Crystal, Space group, System, Method, Remark, Electron affinity [eV]
SnGeS2Se2, "Pm, No. 6", "sheet, 1 layer thick", HSE06@PBE, doubtful, 5.55
LiBiCl4, C2/m, "sheet, 1 layer", r²SCAN+D3(BJ), -, 4.45
BiSbTe2Se, R3m, "sheet, 3 layers", PBE+D3(BJ), doubtful, 5.29
GaS, R3m, "sheet, 4 layers", DFT-r2SCAN, -, 3.93
platinum palladium selenide (PtPdSe4), "P21/c, No. 14", "(010) facet, t_film = 11.8 Å", DFT-PBE, -, 4.39
aluminum chloride (AlCl3), "C2/m, No. 12", "sheet, 2 monolayers", r²SCAN+D3(BJ), -, 2.05
SiGe(001), "C2/c, No. 15", 11.1 Å thick hydrogen-passivated film, DFT (LDA), -, 3.79
gallium aluminum phosphide (GaAl4P5), "R3m, No. 160", "(11-20) facet, t_film = 3.9 Å", DFT-r2SCAN, -, 3.71